| compound | symmetry | method | V/N [A^3/atom] |
|---|---|---|---|
| monoclinic O8PbSi3 | P2/m | PBEsol | 9.2 |